First-principles data

According to HSE06, LiCdInTeSe2 [P1] has a mean distance from Te to its 4 nearest neighbours of 2.815 Å.